First-principles data

| Crystal | Space group | Case | Functional | Remark | Isotropic ²⁹Si hyperfine coupling a [MHz] | Axial ²⁹Si hyperfine coupling b (A∥ = a + 2b) [MHz] |
|---|---|---|---|---|---|---|
| diamond cubic Si | Fd-3m | N on Si's site next to S on Si's site, charge 0, spin 1/2, about C3v symmetry, nucleus: Si with 4 Si at 2.35 to 2.41 Å, 5.92 Å from the atom with the most spin, mean of 6 alike | r2SCAN on HSE06 geometries | the cell is far too small for this state; sensitive to the k-mesh; rough, as it's sensitive to the k-mesh; the isotropic part lacks core polarization | -13.5 | -0.56 |
| 3C-silicon carbide | - | silver substituting for silicon, 3C polytype, charge 0, spin 3/2, about Td symmetry, nucleus: Si with 4 C at 1.89 Å, 4.36 Å from the atom with the most spin, mean of 6 alike | r2SCAN on HSE06 geometries | the isotropic part lacks core polarization | 0.63 | -0.11 |